DFT results

| compound | space group | method | result |
|---|---|---|---|
| InZn2LiS4 | I-42m | r²SCAN | occupied S 3p band center relative to the valence band maximum -2.06 eV |
| HgGeS3 | P-1 | r2SCAN+rVV10 | occupied S 3p band center relative to the valence band maximum -2.39 eV |
| Sn2Ca5As6 | Pbam | r2SCAN+rVV10 | occupied As 4p band center relative to the valence band maximum -2.17 eV |
| TcBaTl2I8 | P-1 | r2SCAN+rVV10 | occupied Tc 4d band center relative to the valence band maximum -3.02 eV; number of electrons in occupied 5p states per I atom 5.3; occupied I 5p band center relative to the valence band maximum -1.90 eV |
| In2Cs3Sb3 | Cmcm | r2SCAN+rVV10 | occupied Sb 5s band center relative to the valence band maximum -8.85 eV; number of electrons in occupied 5p states per Sb atom 3.9; occupied Sb 5p band center relative to the valence band maximum -1.94 eV |
| Sn2AgLaSe4 | P2/m | r2SCAN+rVV10 | occupied Sn 5s band center relative to the valence band maximum -6.01 eV; number of electrons in occupied 5p states per Sn atom 1.6; number of electrons in occupied 4p states per Se atom 4.6; occupied Se 4p band center relative to the valence band maximum -3.15 eV |
| CuAg2CeCl8 | P-1 | r2SCAN+U+rVV10 | occupied Cu 3d band center relative to the valence band maximum -3.56 eV; number of electrons in occupied 3p states per Cl atom 5.4; occupied Cl 3p band center relative to the valence band maximum -2.67 eV |
| CdTl2RbCl5 | Immm | r2SCAN+rVV10 | occupied Cd 4d band center relative to the valence band maximum -7.12 eV; number of electrons in occupied 3p states per Cl atom 5.6; occupied Cl 3p band center relative to the valence band maximum -1.79 eV |
| Bi2Te2S | R3m | r2SCAN+rVV10 | occupied Te 5p band center relative to the valence band maximum -2.14 eV; number of electrons in occupied 3p states per S atom 4.6; occupied S 3p band center relative to the valence band maximum -2.45 eV |
| ReTlNaCl6 | P-31c | r2SCAN+rVV10 | occupied Cl 3p band center relative to the valence band maximum -2.85 eV |
| SnMgCs2S4 | I-4 | r2SCAN+rVV10 | occupied S 3p band center relative to the valence band maximum -1.13 eV |
| AgGdSe2 | I41md | r2SCAN+rVV10 | occupied Se 4p band center relative to the valence band maximum -3.21 eV |
| RbKSiTe2Se | C2/m | r2SCAN+rVV10 | occupied Te 5s band center relative to the valence band maximum -10.27 eV; number of electrons in occupied 5p states per Te atom 4.6; occupied Te 5p band center relative to the valence band maximum -1.68 eV; number of electrons in occupied 4p states per Se atom 4.9; occupied Se 4p band center relative to the valence band maximum -1.80 eV |
| LuCa3Sb3 | Cc | r2SCAN+rVV10 | occupied Sb 5p band center relative to the valence band maximum -2.11 eV |
| TlRbGeS3 | C2/m | r2SCAN+rVV10 | occupied Ge 4s band center relative to the valence band maximum -9.87 eV; number of electrons in occupied 4p states per Ge atom 2.2; number of electrons in occupied 3p states per S atom 4.7; occupied S 3p band center relative to the valence band maximum -2.02 eV |
| ZrAg3KS4 | P-43m | r2SCAN+rVV10 | occupied S 3p band center relative to the valence band maximum -2.60 eV |
| Ag2BaSiTe2Se2 | C2 | r2SCAN+rVV10 | occupied Te 5s band center relative to the valence band maximum -11.82 eV; number of electrons in occupied 5p states per Te atom 4.7; occupied Te 5p band center relative to the valence band maximum -3.30 eV; number of electrons in occupied 4p states per Se atom 4.8; occupied Se 4p band center relative to the valence band maximum -3.78 eV |
| C2H5Cl5GaP5 | P21/c | r2SCAN+rVV10 | occupied H 1s band center relative to the valence band maximum -4.76 eV; number of electrons in occupied 3p states per Cl atom 5.4; occupied Cl 3p band center relative to the valence band maximum -1.98 eV |
| CdFrSbTe3 | P21/m | r2SCAN+rVV10 | occupied Te 5s band center relative to the valence band maximum -10.49 eV; number of electrons in occupied 5p states per Te atom 4.7; occupied Te 5p band center relative to the valence band maximum -1.81 eV |
| Ga2GeTe | I-42d | r2SCAN+rVV10 | occupied Ge 4p band center relative to the valence band maximum -2.80 eV; number of electrons in occupied 5s states per Te atom 1.6; occupied Te 5s band center relative to the valence band maximum -11.88 eV; number of electrons in occupied 5p states per Te atom 4.1; occupied Te 5p band center relative to the valence band maximum -3.39 eV |
| Bi4Se3S3 | Pmc21 | r2SCAN+rVV10 | occupied S 3p band center relative to the valence band maximum -2.16 eV |
| Cs2AuPS4 | Pbcm | r2SCAN+rVV10 | occupied S 3p band center relative to the valence band maximum -2.18 eV |
| In2TlK3I6 | C2/m | r2SCAN+rVV10 | occupied In 5s band center relative to the valence band maximum -2.55 eV; number of electrons in occupied 5p states per In atom 0.9; number of electrons in occupied 5p states per I atom 5.5; occupied I 5p band center relative to the valence band maximum -1.77 eV |
| MoPbBr6 | C2/m | r2SCAN+U+rVV10 | occupied Br 4p band center relative to the valence band maximum -2.00 eV |
| KAgSiAs2 | Cmme | r2SCAN+rVV10 | occupied As 4s band center relative to the valence band maximum -10.57 eV; number of electrons in occupied 4p states per As atom 3.9; occupied As 4p band center relative to the valence band maximum -2.85 eV |
| TiCr2K2S6 | C2/m | r²SCAN | occupied S 3p band center relative to the valence band maximum -2.63 eV |
| GaK2I3 | Immm | r2SCAN+rVV10 | occupied I 5p band center relative to the valence band maximum -1.59 eV |
| PaLi2K2Te4 | C2/m | r2SCAN+rVV10 | occupied Te 5s band center relative to the valence band maximum -10.68 eV; number of electrons in occupied 5p states per Te atom 4.8; occupied Te 5p band center relative to the valence band maximum -2.25 eV |
| ScZnRbCl6 | P-31c | r2SCAN+rVV10 | occupied Cl 3p band center relative to the valence band maximum -1.30 eV |
| Cs2Ag2USe4 | C2/m | r2SCAN+rVV10 | occupied U 5f band center relative to the valence band maximum -0.79 eV; number of electrons in occupied 4p states per Se atom 4.8; occupied Se 4p band center relative to the valence band maximum -2.65 eV |
| InSr3As3 | Pnma | r2SCAN+rVV10 | occupied As 4p band center relative to the valence band maximum -1.61 eV |
| Cs4HfTe4 | I-42m | r2SCAN+rVV10 | occupied Te 5p band center relative to the valence band maximum -0.90 eV |